Calculated properties

r²SCAN run on amorphous multicomponent oxide with In, Ga and Zn cations in a mole ratio of 1:4:1, O atom (bonded to 2 In and 1 Ga; 2.70 Å from the defect) at interstitial H (charge -1; as H on metal; nearest metals Ga at 1.6 Å, Zn at 1.8 Å, Ga at 2.8 Å, Ga at 2.9 Å and In at 3.1 Å) (remark: not checked against measurements; a learned potential made the glass; usually not the lowest form at this charge; includes a lasting rearrangement of the glass; without the cell's charged background, about 0.2 eV higher per unit of positive charge; with the core hole its sign may differ) finished: initial-state O 1s binding-energy shift (relative to its element's mean in the defect-free film) = -0.11 eV, initial-state O 1s binding-energy shift (relative to the same atom without the defect) = -0.34 eV